{"formula": "reaction Pt(CH3)3Cp(g) + CH3CH2I(g) + 2 H2(g) → Pt(s) + CpH(g) + C2H4(g) + 3 CH4(g) + HI(g)", "xc": "RPBE//rev-vdW-DF2", "remark": "this method missed its lab check, putting depositions too far uphill", "reaction energy (electronic) [eV]": -2.62, "reaction free energy at 200 °C with each gas at 1 bar [eV]": -3.83, "reaction free energy at 300 °C with each gas at 1 bar [eV]": -4.09, "reaction free energy at 400 °C with each gas at 1 bar [eV]": -4.34}